When one H2 molecule in amorphous Si3N4 (at one cell's bottleneck, in a ring of 5 Si and 5 N atoms, centred 1.87 Å from the nearest atom of the undisturbed glass, closest contact H to N 1.94 Å) is calculated with r2SCAN+rVV10 (remark: not checked against measurements; a learned potential made the glass; for the intact gas, which may also react with the glass), the percolation barrier for permeation through the glass, measured from the free gas is 1.94 eV, the Ea for diffusion (highest transition state on the easiest route through the glass vs. the most stable site) is 1.95 eV and the ZPE correction to the activation energy of permeation is 0.21 eV. We ran r2SCAN with HSE06 band edges on a Mg dopant on a Ce site (Mg_Ce) in ceria (CeO2) (Fm-3m) (Δμi = 0 for all elements, relative to the elemental phases) (remark: not checked against measurements) and found that its defect formation energy E^f for a mid-gap Fermi level is 7.02 eV and its preferred defect charge q with the electron chemical potential at mid-gap is -2 e.